Calculated properties

| Crystal | Symmetry | System | Functional | Remark | Defect pairing energy (negative when pairing is favourable) [eV] |
|---|---|---|---|---|---|
| TiZrHf2AsS7 | #1 | far pair | rVV10 | - | -0.446 |
| Pt7ZnSc4 | #44 | middle pair | r2SCAN meta-GGA | doubtful | 0.519 |
| PdB11Si4 | #1 | far pair | HSE06 hybrid DFT | doubtful: it includes the strain energy of another functional's geometry | -2.271 |
| Ga14Se7Bi2Te12 | #1 | close pair | MACE-MPA-0+D3(BJ) (machine-learned potential) | - | 0.005 |
| MoSc7N8 | #69 | close pair | r2SCAN meta-GGA | doubtful | -0.671 |
| In7MgAu4 | #38 | middle pair | HSE06 hybrid DFT | doubtful: it includes the strain energy of another functional's geometry | 0.012 |
| PdCu7Sr8 | #38 | close pair | CHGNet 0.3.0 (machine-learned potential) | - | 0.066 |
| Ga2Ag4Mg2OF13 | #6 | middle pair | PET-OMat-S (machine-learned potential) | doubtful | 0.132 |
| In2Al5GeSb6 | P1 | far pair | HSE06 hybrid DFT | doubtful: it includes the strain energy of another functional's geometry | 0.158 |
| W8ZnN9 | #9 | middle pair | DFT (PBEsol) | doubtful: the cell, or its vacuum, may be too small for this result | 0.221 |
| Zn7AlCd4S12 | #8 | close pair | r2SCAN meta-GGA | doubtful: the reference from which the result counts may be unsound | 0.199 |
| Ga8ZnRu3Sc3 | #221 | far pair | DFT (PBEsol) | doubtful: the cell, or its vacuum, may be too small for this result | 0.271 |
| CoAl13Nb12 | #10 | far pair | DFT (PBEsol) | doubtful: the cell, or its vacuum, may be too small for this result | 0.183 |
| Al7Ga6Sr2Si | #71 | close pair | HSE12s | doubtful: it includes the strain energy of another functional's geometry | 0.239 |
| In2Pd5FeMg6 | #12 | far pair | PET-OMat-S (machine-learned potential) | - | 0.029 |
| Al4PbV7C4 | #187 | middle pair | r2SCAN meta-GGA | doubtful: it includes the strain energy of another functional's geometry | 0.151 |
| Mg7YC8N16 | #12 | close pair | OFR2 | doubtful: it includes the strain energy of another functional's geometry | -0.370 |
| ZnNb6BaO9 | #25 | middle pair | r2SCAN meta-GGA | doubtful | 0.210 |
| Ge2MgSb7Te14 | #6 | close pair | HSE06 hybrid DFT | doubtful: it includes the strain energy of another functional's geometry | 0.309 |
| Sr6Y3CdAg5 | Cmmm | close pair | DFT (PBEsol) | doubtful | -0.006 |
| Cu5SbAs2Se8 | #1 | far pair | PET-OMAD-S (machine-learned potential) | - | -0.691 |
| Cd2Al10Ag3Au9Sr6 | #3 | close pair | r2SCAN meta-GGA | doubtful | 0.079 |
| Ta9VMo6 | P4mm | middle pair | DFT-LDA | doubtful: it includes the strain energy of another functional's geometry | -0.032 |
| Sc7Y7Te2Se12 | #146 | far pair | r2SCAN meta-GGA | doubtful: the cell, or its vacuum, may be too small for this result | -0.056 |
| PtNi5W2 | #115 | far pair | EAM (force field) | - | 0.018 |
| Ru5PdGa5Pb | C2 | close pair | OFR2 | doubtful: it includes the strain energy of another functional's geometry | -0.071 |
| Mo2W9Si16 | #1 | close pair | DFT (PBEsol) | doubtful | -1.603 |
| Sr6Ga9Al13Zn2 | C222 | far pair | PET-OMAD-S (machine-learned potential) | - | 0.029 |
| Al4Ta2Ti8C5Cl | #6 | close pair | HSE06 hybrid DFT | doubtful: it includes the strain energy of another functional's geometry | 0.132 |
| In3PdTi2Zr10 | #25 | far pair | PET-OMAD-S (machine-learned potential) | - | -0.153 |
| Hg2Al10NbTaTi2 | #25 | far pair | r2SCAN+rVV10 | doubtful: it includes the strain energy of another functional's geometry | -0.840 |
| ZnAl5Fe8Ge2 | #107 | far pair | r2SCAN meta-GGA | doubtful: the cells may be in different spin or electronic states, so their differences needn't come from the stated change | -0.441 |